Simulation summary

a Si vacancy with added 3 H near the interface of SiO2 on Si(001) (model 3) (3.4 Å deep in Si, measured from interface 1) was studied in TASK (remark: one site in one model; one charge is only metastable; the same calculation in HSE06 missed its lab check), where its transition level above valence band of Si (+1/0) equals -0.19 eV.